formula; symmetry; system; method; remark; result
GeAsSe; Pnna; C substitutional on Se (CSe); DD-RSH-CAM; this charge state isn't settled; "dNN(C–Ge) at q = -2 1.90 Å; displacement of C from the lattice site in charge state -2 0.95 Å"
rutile GeO₂; -; C substitutional on O (CO); HSE06; -; "dNN(C–Ge) at q = 0 1.95 Å; displacement of C from the lattice site in charge state 0 0.04 Å; dNN(C–Ge) at q = -1 1.88 Å; displacement of C from the lattice site in charge state -1 0.03 Å"